Computed values

Crystal	System	Theory	Remark	Result
Ru(0001)-p(2×2)-O (θ = 1/4, hcp sites)	C atom (in C7H5O2Ru; bonded to O and Ru, and to 3 Ru of the surface; one of 2 alike) of reacted RuCpEt(CO)2 (split into C7H5O2Ru (on Ru) and C2H5 (on Ru)), surface coverage 0.99 nm⁻²	RPBE ΔSCF on r2SCAN+rVV10 geometries	its lab check passed, but had no case like this; other products may be lower	core-level C 1s binding energy (from the Fermi level, calibrated to one measured line) 285.53 eV
(0001)-oriented crystalline SiO2 (α-quartz) with 9.7 geminal surface hydroxyls per nm²	C atom (in C11H25HfN3; bonded to 3 H and N; 3.5 Å above the adsorbate-free surface's top heavy atom) of reacted HfCp(NMe2)3 (turned into C11H25HfN3 (with H2 from the slab, on O)), surface coverage 0.70 nm⁻²	r2SCAN ΔSCF on r2SCAN+rVV10 geometries	its lab check passed, but had no case like this; other products may be lower	core-level C 1s binding energy (from the vacuum level of the adsorbate-free surface, calibrated to one measured line) 292.36 eV
clean Mo(110)	C atom (bonded to 3 H and C; C-C 1.53 Å) of intact adsorbed ZnEt2, surface coverage 0.89 nm⁻²	r2SCAN ΔSCF on r2SCAN+rVV10 geometries	its lab check passed, but had no case like this; at best metastable, as a reacted form is lower; a charge-transfer final state, so the main line may lie higher	core-level C 1s binding energy (from the Fermi level, calibrated to one measured line) 284.37 eV